Computed values

* freestanding ZrO₂ membrane with (001) faces and 3 cation layers, derived from the polar oIII polymorph (Pca2_1), c-axis polarization, per 27 Å² cell: 1 extra F⁻ on the positive side, 1 F in place of O on the negative side: LDA on r2SCAN+rVV10 geometries (remark: not checked against measurements; rough, as the bare film leaves this phase) total-energy change from the pristine slab per charge pair introduced at the surfaces, with HF as reactant and H₂O as product (negative = exothermic) -1.959 eV
* amorphous 10:1:1 indium-gallium-zinc oxide, O atom (bonded to 4 In; 3.11 Å from the defect) at an O vacancy holding two H (charge +2; as one H on metal and a hydroxyl; the missing O was bonded to 3 In; nearest metals In at 1.8 Å, In at 2.3 Å, In at 2.3 Å, In at 3.2 Å and In at 3.6 Å): DFT-r2SCAN (remark: such values missed their lab check; a learned potential made the glass) ¹⁷O quadrupolar coupling constant C_Q -1.19 MHz, η_Q 0.83